DFT (PBE) gives trigonal C2 Cu3 Mn9 N1 [P-3m1] (remark: doubtful: it includes the strain energy of another functional's geometry) an energy of mixing from Mn3CuN and Mn3CuC in the Pm-3m structure of -4.846 meV/atom.